Computed values

Boltzmann equation in PET-OMat, on a structure that the potential relaxed and DFT didn't predicts that Pd3UO6 [P-3m1] (temperature: 300) has a ratio of coherences' conductivity κC to total lattice thermal conductivity at 300 K (Boltzmann equation, machine-learned force field) of 2 %, a 4ph share of the total scattering rate of heat-carrying phonons at 300 K (phonon BTE with an ML potential) of 4 % and a Λ50 at 300 K (phonon BTE, MLIP) of 55.4 nm.

Boltzmann equation in PET-MAD, on a structure that the potential relaxed and DFT didn't gives AlRhO3 [R3c] (temperature: 300) a ratio of coherences' conductivity κC to total lattice thermal conductivity at 300 K (Boltzmann equation, machine-learned force field) of 1 %, a 4ph share of the total scattering rate of heat-carrying phonons at 300 K (phonon BTE with an ML potential) of 2 % and a Λ50 at 300 K (phonon BTE, MLIP) of 93.8 nm.

Boltzmann equation in PET-MAD, on a structure that the potential relaxed and DFT didn't gives orthorhombic inverse perovskite Sr3SiO (temperature: 300) a ratio of coherences' conductivity κC to total lattice thermal conductivity at 300 K (Boltzmann equation, machine-learned force field) of 12 %, a 4ph share of the total scattering rate of heat-carrying phonons at 300 K (phonon BTE with an ML potential) of 11 % and a Λ50 at 300 K (phonon BTE, MLIP) of 9.4 nm.

Boltzmann equation in PET-MAD, on a structure that the potential relaxed and DFT didn't predicts that LiSrInF6 [P-31c] (temperature: 300) has a ratio of coherences' conductivity κC to total lattice thermal conductivity at 300 K (Boltzmann equation, machine-learned force field) of 19 %, a 4ph share of the total scattering rate of heat-carrying phonons at 300 K (phonon BTE with an ML potential) of 9 % and a Λ50 at 300 K (phonon BTE, MLIP) of 13.8 nm.

Boltzmann equation in PET-MAD, on a structure that the potential relaxed and DFT didn't gives CuScO2 [R-3m] (temperature: 300, grain: 20) a ratio of coherences' conductivity κC to total lattice thermal conductivity at 300 K (Boltzmann equation, machine-learned force field) of 1 %, a 4ph share of the total scattering rate of heat-carrying phonons at 300 K (phonon BTE with an ML potential) of 14 %, a Λ50 at 300 K (phonon BTE, MLIP) of 60.1 nm and a κl,avg (grain size 20 nm, 300 K, MLIP-BTE) of 7.84 W/m-K.

Boltzmann equation in PET-MAD, on a structure that the potential relaxed and DFT didn't gives monoclinic nickel diphosphide [C2/c] (temperature: 300) a ratio of coherences' conductivity κC to total lattice thermal conductivity at 300 K (Boltzmann equation, machine-learned force field) of 0.0 %, a 4ph share of the total scattering rate of heat-carrying phonons at 300 K (phonon BTE with an ML potential) of 5 % and a Λ50 at 300 K (phonon BTE, MLIP) of 125.2 nm.

Boltzmann equation in PET-MAD, on a structure that the potential relaxed and DFT didn't gives KPt2Se3 [R-3m] (temperature: 300) a ratio of coherences' conductivity κC to total lattice thermal conductivity at 300 K (Boltzmann equation, machine-learned force field) of 4 %, a 4ph share of the total scattering rate of heat-carrying phonons at 300 K (phonon BTE with an ML potential) of 10 % and a Λ50 at 300 K (phonon BTE, MLIP) of 35.4 nm.

Boltzmann equation in PET-MAD, on a structure that the potential relaxed and DFT didn't gives CsAgHg3O4 [P2/c] (temperature: 300) a ratio of coherences' conductivity κC to total lattice thermal conductivity at 300 K (Boltzmann equation, machine-learned force field) of 34 %, a 4ph share of the total scattering rate of heat-carrying phonons at 300 K (phonon BTE with an ML potential) of 22 % and a Λ50 at 300 K (phonon BTE, MLIP) of 2.5 nm.

Boltzmann equation in PET-MAD, on a structure that the potential relaxed and DFT didn't predicts that half-Heusler TiNiSi (temperature: 300) has a ratio of coherences' conductivity κC to total lattice thermal conductivity at 300 K (Boltzmann equation, machine-learned force field) of 0.0 %, a 4ph share of the total scattering rate of heat-carrying phonons at 300 K (phonon BTE with an ML potential) of 3 % and a Λ50 at 300 K (phonon BTE, MLIP) of 52.4 nm.

Boltzmann equation in PET-MAD, on a structure that the potential relaxed and DFT didn't predicts that ordered Ge0.5Si0.5 [P-6m2] (temperature: 300) has a ratio of coherences' conductivity κC to total lattice thermal conductivity at 300 K (Boltzmann equation, machine-learned force field) of 0.0 %, a 4ph share of the total scattering rate of heat-carrying phonons at 300 K (phonon BTE with an ML potential) of 6 % and a Λ50 at 300 K (phonon BTE, MLIP) of 119.7 nm.